DFT results

| Formula | Symmetry | Case | Method | Result |
|---|---|---|---|---|
| orthorhombic Na2BO2(OH) | Pnma | holes | HSE06 + SOC | S (300 K, doping 1e+18 cm⁻³) 727 μV/K; S (300 K, doping 1e+19 cm⁻³) 528 μV/K; S (300 K, doping 1e+20 cm⁻³) 332 μV/K; S (300 K, doping 1e+21 cm⁻³) 149 μV/K |
| orthorhombic CdZn4Te4S | Imm2 | - | r2SCAN+rVV10 and r2SCAN | frequency of the most intense Raman mode 149 cm-1; area percentage of the strongest Raman peak 17; scattering efficiency of the strongest Raman-active phonon 130 ×10⁻⁹ per cm per sr; sum of the scattering efficiencies of all Raman lines 810 ×10⁻⁹ per cm per sr; average electronic contribution to the dielectric constant 7.39 |